Computed values

As2 Sc3 Te1 (I4/mmm, #139), neutral interstitial Sc, pure-element reservoirs, 30-atom supercell by PET-OMat-S (machine-learned potential) -> formation energy E_f 3.0 eV